DFT results

Y2NiCu3Al4 (space group P-4m2) by r2SCAN meta-GGA -> nearest neighbours (Cu–Al) 2.39 Å, nearest neighbours (Ni–Al) 2.39 Å, nearest neighbours (Y–Cu) 3.15 Å
Sc2SnN (space group R-3m) by r2SCAN meta-GGA -> nearest neighbours (Sc–N) 2.24 Å, nearest neighbours (Sc–Sn) 3.08 Å
SrCa2MnBr8 (space group P2/m) by r2SCAN+U+rVV10 -> nearest neighbours (Mn–Br) 2.69 Å, nearest neighbours (Ca–Br) 2.88 Å, nearest neighbours (Sr–Br) 3.00 Å
PtRhTe2 (space group R3m) by r2SCAN+rVV10 -> nearest neighbours (Rh–Te) 2.56 Å, nearest neighbours (Pt–Te) 2.58 Å
C9H13NO3 (space group P-1) by r2SCAN+rVV10 -> nearest neighbours (H–O) 1.01 Å, nearest neighbours (C–H) 1.09 Å, nearest neighbours (C–O) 1.22 Å, nearest neighbours (C–N) 1.33 Å
C12H17NO4 (space group C2/c) by r2SCAN+rVV10 -> nearest neighbours (C–H) 1.08 Å, nearest neighbours (H–O) 1.21 Å, nearest neighbours (C–O) 1.24 Å, nearest neighbours (C–C) 1.39 Å, nearest neighbours (C–N) 1.49 Å
CaRh6Sn3Si (space group P-6m2) by r2SCAN meta-GGA -> nearest neighbours (Rh–Si) 2.43 Å, nearest neighbours (Rh–Sn) 2.62 Å, nearest neighbours (Ca–Sn) 3.18 Å
Ti4Rh3Pt2 (space group C2/m) by r2SCAN meta-GGA -> nearest neighbours (Ti–Rh) 2.48 Å, nearest neighbours (Ti–Pt) 2.65 Å